diamond cubic Si in Fd-3m, C on Si's site next to interstitial Co, charge 0, spin 1/2, about C2v symmetry, nucleus: Si with 4 Si at 2.35 to 2.46 Å and 1 Co at 2.66 Å, 2.66 Å from the atom with the most spin, mean of 4 alike by PBEsol on HSE06 geometries (remark: rough, as it's sensitive to the k-mesh; the isotropic part lacks core polarization) → Si-29 contact hyperfine constant -9.58 MHz, ²⁹Si anisotropic hyperfine parameter b (with A∥ = a + 2b) 1.67 MHz